Simulation summary

a 4-atom Mg cluster on bare InP(110), lowest form found, unreacted with the surface
functional: HSE06+D3(BJ)//r²SCAN+rVV10
remark: the same calculation in r2SCAN+rVV10 missed its lab check; the intact adatom is only metastable; a much lower form may have been missed; rests on an intact structure that is metastable against reacting with the surface; the flat form isn't level
binding energy per atom against isolated adatoms (positive if bound): -0.17 eV

4-atom Cu cluster on clean Si(100), p(2×2) asymmetric-dimer reconstruction, most stable cluster geometry obtained, surface reaction not included
functional: rev-vdW-DF2
remark: the same calculation in r2SCAN+rVV10 missed its lab check; may include a change of the surface itself; an atom lies within the surface; includes the cost of raising sunken adatoms to the surface; the intact adatom is only metastable
binding energy per atom against isolated adatoms (positive if bound): 0.19 eV
energy to detach one atom as an isolated adatom: 0.26 eV

6-atom W nanocluster on a bare rutile TiO2(110) support, most stable cluster geometry obtained, surface reaction not included
functional: PBEsol
remark: the same calculation in r2SCAN+rVV10 missed its lab check; rests on an intact structure that is metastable against reacting with the surface; the program warned about an electronic state; depends on the slab's thickness
binding energy per atom against isolated adatoms (positive if bound): 2.16 eV
energy to detach one atom as an isolated adatom: 2.15 eV
energy to split into adsorbed clusters of 4 and 2 atoms: 3.84 eV
energy to split into adsorbed clusters of 3 and 3 atoms: 4.88 eV

monolayer MoSe2 with an adsorbed Ta_3 cluster, most stable cluster geometry obtained, surface reaction not included
functional: rev-vdW-DF2
remark: the same calculation in r2SCAN+rVV10 missed its lab check; rests on an intact structure that is metastable against reacting with the surface
binding energy per atom against isolated adatoms (positive if bound): 2.39 eV
energy to detach one atom as an isolated adatom: 4.52 eV
energy per atom relative to the bulk metal: 3.54 eV
binding energy per atom against free atoms (positive if bound): 4.72 eV

clean ZrN(100) surface with an adsorbed Fe_6 cluster, most stable cluster geometry obtained, surface reaction not included
functional: r²SCAN+rVV10
remark: this method missed its lab check; its magnetic state differs between methods
binding energy per atom against isolated adatoms (positive if bound): 0.58 eV
energy to detach one atom as an isolated adatom: 0.76 eV
energy per atom relative to the bulk metal: 1.18 eV
binding energy per atom against free atoms (positive if bound): 3.70 eV
energy to split into adsorbed clusters of 4 and 2 atoms: 1.59 eV
energy to split into adsorbed clusters of 3 and 3 atoms: 2.34 eV

a 4-atom Al cluster on bare TiC(100), lowest form found, unreacted with the surface
functional: PBEsol
remark: the same calculation in r2SCAN+rVV10 missed its lab check
binding energy per atom against isolated adatoms (positive if bound): 0.90 eV
energy to detach one atom as an isolated adatom: 2.09 eV
energy per atom relative to the bulk metal: 0.00 eV
binding energy per atom against free atoms (positive if bound): 3.81 eV
energy to split into adsorbed clusters of 2 and 2 atoms: 2.69 eV

Ir(111)-supported Sb2 cluster, most stable cluster geometry obtained, surface reaction not included
functional: PBEsol
remark: the same calculation in r2SCAN+rVV10 missed its lab check
binding energy per atom against isolated adatoms (positive if bound): -0.03 eV
energy to detach one atom as an isolated adatom: -0.07 eV
binding energy per atom against free atoms (positive if bound): 4.93 eV

Co_3/β-Si3N4(10-10), NH2 density 4.5 nm⁻², NH density 4.5 nm⁻², most stable cluster geometry obtained, surface reaction not included
functional: r²SCAN+rVV10
remark: this method missed its lab check; may include a change of the surface itself; an atom lies within the surface; the flat form isn't level
binding energy per atom against isolated adatoms (positive if bound): 1.05 eV
energy to detach one atom as an isolated adatom: 1.75 eV
binding energy per atom against free atoms (positive if bound): 2.43 eV

5-atom W cluster on hydroxylated monoclinic HfO2(-111), with 2.3 terminal OH and 2.3 bridging OH per nm², most stable cluster geometry obtained, surface reaction not included
functional: r²SCAN+rVV10
remark: this method missed its lab check; rests on an intact structure that is metastable against reacting with the surface
binding energy per atom against isolated adatoms (positive if bound): 2.77 eV
energy to detach one atom as an isolated adatom: 3.92 eV
energy per atom relative to the bulk metal: 3.21 eV
binding energy per atom against free atoms (positive if bound): 5.14 eV
energy to split into adsorbed clusters of 3 and 2 atoms: 5.15 eV

clean GaAs(110) surface with an adsorbed Nb_6 cluster, most stable cluster geometry obtained, surface reaction not included
functional: HSE06+D3(BJ)//r²SCAN+rVV10
remark: the same calculation in r2SCAN+rVV10 missed its lab check; an atom lies within the surface; a larger cell may hold a lower, longer shape; rests on an intact structure that is metastable against reacting with the surface
binding energy per atom against isolated adatoms (positive if bound): 1.08 eV
binding energy per atom against free atoms (positive if bound): 5.51 eV
energy to split into adsorbed clusters of 4 and 2 atoms: 2.30 eV

3-atom Co cluster on the clean Si0.5Ge0.5(100) surface with a p(2x2) buckled-dimer reconstruction, putative ground state, reactive adsorption included
functional: PBEsol
remark: the same calculation in r2SCAN+rVV10 missed its lab check; an atom lies within the surface; it reacts with the surface, and a lower structure may well be missing
binding energy per atom against isolated adatoms (positive if bound): -0.01 eV
energy per atom relative to the bulk metal: 0.40 eV
binding energy per atom against free atoms (positive if bound): 5.42 eV

4-atom Pt cluster on θ-TaN(0001) with a full layer of NH in the sites of the next N, most stable cluster geometry obtained, surface reaction not included
functional: r²SCAN+rVV10
remark: this method missed its lab check; a larger cell may hold a lower, longer shape; rests on an intact structure that is metastable against reacting with the surface; the program warned about an electronic state; the slab's magnetism may be an artefact; an idealized termination
binding energy per atom against isolated adatoms (positive if bound): 1.57 eV
energy to detach one atom as an isolated adatom: 2.08 eV
energy per atom relative to the bulk metal: 2.54 eV
binding energy per atom against free atoms (positive if bound): 3.57 eV
energy to split into adsorbed clusters of 2 and 2 atoms: 2.65 eV

rhodium cluster (n = 4) on a bare monoclinic-phase ZrO2(-111) substrate, most stable cluster geometry obtained, surface reaction not included
functional: HSE06+D3(BJ)//r²SCAN+rVV10
remark: the same calculation in r2SCAN+rVV10 missed its lab check; rests on an intact structure that is metastable against reacting with the surface
binding energy per atom against isolated adatoms (positive if bound): 0.81 eV

clean NiAl(110) surface with an adsorbed W_2 cluster, most stable cluster geometry obtained, surface reaction not included
functional: r²SCAN+rVV10
remark: this method missed its lab check
binding energy per atom against isolated adatoms (positive if bound): 0.80 eV
energy to detach one atom as an isolated adatom: 1.60 eV
energy per atom relative to the bulk metal: 3.34 eV
binding energy per atom against free atoms (positive if bound): 5.01 eV

Re ad-cluster of 4 atoms on a freestanding MoS2 sheet one layer thick, lacking one in 16 of its top S atoms, most stable cluster geometry obtained, surface reaction not included
functional: HSE06+D3(BJ)//r²SCAN+rVV10
remark: the same calculation in r2SCAN+rVV10 missed its lab check; each separated part has a vacancy of its own; rests on an intact structure that is metastable against reacting with the surface
binding energy per atom against isolated adatoms (positive if bound): -0.04 eV
energy to split into adsorbed clusters of 2 and 2 atoms: 2.38 eV

Ag(111)-supported Bi6 cluster, most stable cluster geometry obtained, surface reaction not included
functional: RPBE
remark: the same calculation in r2SCAN+rVV10 missed its lab check; a larger cell may hold a lower, longer shape
binding energy per atom against isolated adatoms (positive if bound): 0.41 eV
energy to detach one atom as an isolated adatom: 0.40 eV
binding energy per atom against free atoms (positive if bound): 2.27 eV
energy to split into adsorbed clusters of 4 and 2 atoms: 0.29 eV
energy to split into adsorbed clusters of 3 and 3 atoms: -0.15 eV

Co_3 on TiN(111) terminated by a complete O layer in the sites of the next N layer, with one-third of the O atoms carrying H, most stable cluster geometry obtained, surface reaction not included
functional: r²SCAN+rVV10
remark: this method missed its lab check; rests on an intact structure that is metastable against reacting with the surface; an idealized termination
binding energy per atom against isolated adatoms (positive if bound): 0.68 eV
energy to detach one atom as an isolated adatom: 1.27 eV
binding energy per atom against free atoms (positive if bound): 2.46 eV

clean GaN(10-10) surface with an adsorbed Nb_5 cluster, most stable cluster geometry obtained, surface reaction not included
functional: r²SCAN+rVV10
remark: this method missed its lab check; the intact adatom is only metastable; a larger cell may hold a lower, longer shape
binding energy per atom against isolated adatoms (positive if bound): 0.55 eV
energy to detach one atom as an isolated adatom: 0.79 eV

4-atom Sb cluster on H-terminated Ru(0001), H in fcc sites at full monolayer coverage, most stable cluster geometry obtained, surface reaction not included
functional: PBEsol
remark: the same calculation in r2SCAN+rVV10 missed its lab check; includes the adatoms' reaction with the surface's H
binding energy per atom against isolated adatoms (positive if bound): -0.09 eV
energy to detach one atom as an isolated adatom: -0.24 eV

clean RuAl(110) surface with an adsorbed Sn_2 cluster, most stable cluster geometry obtained, surface reaction not included
functional: PBEsol
remark: the same calculation in r2SCAN+rVV10 missed its lab check
binding energy per atom against isolated adatoms (positive if bound): -0.07 eV
energy to detach one atom as an isolated adatom: -0.14 eV

monolayer MoTe2 with an adsorbed Nb_6 cluster, most stable cluster geometry obtained, surface reaction not included
functional: PBEsol
remark: the same calculation in r2SCAN+rVV10 missed its lab check; rests on an intact structure that is metastable against reacting with the surface
binding energy per atom against isolated adatoms (positive if bound): 2.69 eV
energy to detach one atom as an isolated adatom: 3.46 eV
energy to split into adsorbed clusters of 4 and 2 atoms: 4.98 eV